crystal	symmetry	system	method	calculated E_g [eV]
tetragonal Cs2CuGeBr2Cl4	I4/mmm	no spin	r2SCAN+rVV10	0.00
YGaO	Cmcm	-	r2SCAN+rVV10	0.00
orthorhombic Mg2HgTe3	Imm2	-	G0W0 with spin-orbit coupling	2.25
orthorhombic Cs2HfO3	Cmcm	-	HSE06	5.54